Calculated properties

compound; space group; method; result
Cl6K2NaV; Fm-3m; r2SCAN+U+rVV10; "n-type DOS effective mass 7.3 m_e; conduction band effective density of states Nc at 300 K 5e+20 cm^-3; gap to the next-higher conduction band in the same spin channel 1.17 eV; hole effective mass 10 m_e; hole DOS effective mass 12 m_e; hole effective density of states (Nv) at 300 K 1e+21 cm^-3"
BiEuO6Sr2; R-3; DFT-r2SCAN; "n-type DOS effective mass 3.3 m_e; conduction band effective density of states Nc at 300 K 1.5e+20 cm^-3; gap to the next-higher conduction band in the same spin channel 1.97 eV; ΔE from CBM to opposite-spin CBM 1.65 eV; hole effective mass 3.0 m_e; hole DOS effective mass 4.5 m_e"
AgAsBa; P-6m2; r2SCAN+rVV10; "n-type DOS effective mass 0.083 m_e; conduction band effective density of states Nc at 300 K 6e+17 cm^-3; energy separation between the two lowest conduction bands 0.60 eV; hole effective mass 0.21 m_e; hole DOS effective mass 0.41 m_e; hole effective density of states (Nv) at 300 K 6.5e+18 cm^-3"
Au2Ba5O8; I4/mmm; DFT-r2SCAN; "n-type DOS effective mass 0.65 m_e; conduction band effective density of states Nc at 300 K 1.3e+19 cm^-3; energy separation between the two lowest conduction bands 0.82 eV; hole effective mass 2.1 m_e; hole DOS effective mass 2.6 m_e; hole effective density of states (Nv) at 300 K 1e+20 cm^-3"
BiMoO6Sn; P42nm; r2SCAN+U; "n-type DOS effective mass 2.9 m_e; conduction band effective density of states Nc at 300 K 1.2e+20 cm^-3; gap to the next-higher conduction band in the same spin channel 0.00 eV; ΔE from CBM to opposite-spin CBM 0.40 eV; hole effective mass 1.5 m_e; hole DOS effective mass 1.3 m_e"
Al3Ca2F3O12Sr7; P1; DFT-r2SCAN; "n-type DOS effective mass 0.43 m_e; conduction band effective density of states Nc at 300 K 7.1e+18 cm^-3; energy separation between the two lowest conduction bands 0.44 eV; hole effective mass 2.6 m_e; hole DOS effective mass 4.0 m_e; hole effective density of states (Nv) at 300 K 2e+20 cm^-3"
ErO2SeY; P3m1; DFT-r2SCAN; "n-type DOS effective mass 1.0 m_e; conduction band effective density of states Nc at 300 K 2.6e+19 cm^-3; energy separation between the two lowest conduction bands 2.20 eV; hole effective mass 0.76 m_e; hole DOS effective mass 2.0 m_e; hole effective density of states (Nv) at 300 K 7.3e+19 cm^-3"
lanthanum oxysulphide; P63/mmc; DFT-r2SCAN; "n-type DOS effective mass 1.7 m_e; conduction band effective density of states Nc at 300 K 5.7e+19 cm^-3; energy separation between the two lowest conduction bands 0.11 eV; hole effective mass 1.8 m_e; hole DOS effective mass 3.1 m_e; hole effective density of states (Nv) at 300 K 1.4e+20 cm^-3"
BiNa3Pm2Se6; C2/m; r2SCAN+rVV10; "n-type DOS effective mass 1.4 m_e; conduction band effective density of states Nc at 300 K 4.2e+19 cm^-3; energy separation between the two lowest conduction bands 0.17 eV; hole effective mass 1.5 m_e; hole DOS effective mass 5.8 m_e; hole effective density of states (Nv) at 300 K 3.5e+20 cm^-3"
CrH6O6Rb3; R-3c; r2SCAN+U; "n-type DOS effective mass 0.54 m_e; conduction band effective density of states Nc at 300 K 9.9e+18 cm^-3; gap to the next-higher conduction band in the same spin channel 0.88 eV; hole DOS effective mass 31 m_e; hole effective density of states (Nv) at 300 K 4.4e+21 cm^-3; splitting between the top valence band and the next same-spin band 0.00 eV"
ZnTiMo(PO4)3; R3c; r2SCAN+U; "n-type DOS effective mass 25 m_e; conduction band effective density of states Nc at 300 K 3.2e+21 cm^-3; gap to the next-higher conduction band in the same spin channel 0.03 eV; hole DOS effective mass 30 m_e; hole effective density of states (Nv) at 300 K 4.1e+21 cm^-3; splitting between the top valence band and the next same-spin band 0.00 eV"
BaTm2Te4; Pnma; r2SCAN+rVV10; "n-type DOS effective mass 0.48 m_e; conduction band effective density of states Nc at 300 K 8.5e+18 cm^-3; energy separation between the two lowest conduction bands 0.26 eV; hole effective mass 0.50 m_e; hole DOS effective mass 0.77 m_e; hole effective density of states (Nv) at 300 K 1.7e+19 cm^-3"